Simulation summary

transition-state theory on r2SCAN+rVV10 predicts that a single Co adatom on one layer of pseudomorphic Ru on Ta(110) (remark: not checked against measurements; it's partly embedded in the top layer; functionals disagree on its spin; the slab's magnetism may be an artefact; the clean slab's structure differs between functionals; the added element's arrangement is assumed; the prefactor is assumed, and may be tenfold off) has a rate constant k_ex(25 °C) per path for exchange with a surface atom of 900 s⁻¹, a rate constant k_ex(100 °C) per path for exchange with a surface atom of 110000 s⁻¹, a rate constant k_ex(250 °C) per path for exchange with a surface atom of 2.7e+07 s⁻¹ and a rate constant k_ex(400 °C) per path for exchange with a surface atom of 6.2e+08 s⁻¹.
transition-state theory on PBEsol with r2SCAN+rVV10's prefactor gives a Mo adatom on Al(111) (remark: the same calculation in r2SCAN+rVV10 missed its lab check on barriers; the search for paths was incomplete; a lower route may have been missed; functionals disagree on its spin; the prefactor is assumed, and may be tenfold off) a rate constant k_ex(25 °C) per path for exchange with a surface atom of 1e+10 s⁻¹, a rate constant k_ex(100 °C) per path for exchange with a surface atom of 3.3e+10 s⁻¹ and a rate constant k_ex(250 °C) per path for exchange with a surface atom of 1.2e+11 s⁻¹.
transition-state theory on RPBE with r2SCAN+rVV10's prefactor predicts that a Pt adatom on Ir(100) (remark: the same calculation in r2SCAN+rVV10 missed its lab check on barriers; the prefactor is assumed, and may be tenfold off) has a rate constant k_ex(25 °C) per path for exchange with a surface atom of 2.1e-05 s⁻¹, a rate constant k_ex(100 °C) per path for exchange with a surface atom of 0.054 s⁻¹, a rate constant k_ex(250 °C) per path for exchange with a surface atom of 420 s⁻¹ and a rate constant k_ex(400 °C) per path for exchange with a surface atom of 61000 s⁻¹.
transition-state theory on RPBE with r2SCAN+rVV10's prefactor predicts that a Ti adatom on Mo(211) (remark: the same calculation in r2SCAN+rVV10 missed its lab check on barriers; the prefactor is assumed, and may be tenfold off) has a rate constant k_ex(25 °C) per path for exchange with a surface atom of 2.9e-09 s⁻¹, a rate constant k_ex(100 °C) per path for exchange with a surface atom of 4.8e-05 s⁻¹, a rate constant k_ex(250 °C) per path for exchange with a surface atom of 3.1 s⁻¹ and a rate constant k_ex(400 °C) per path for exchange with a surface atom of 1400 s⁻¹.
transition-state theory on r2SCAN+rVV10 gives a single Ni adatom on Cu(100) under 1.5% of biaxial tension (remark: not checked against measurements; the prefactor is assumed, and may be tenfold off) a rate constant k_ex(25 °C) per path for exchange with a surface atom of 32 s⁻¹, a rate constant k_ex(100 °C) per path for exchange with a surface atom of 5300 s⁻¹, a rate constant k_ex(250 °C) per path for exchange with a surface atom of 1.8e+06 s⁻¹ and a rate constant k_ex(400 °C) per path for exchange with a surface atom of 4.5e+07 s⁻¹.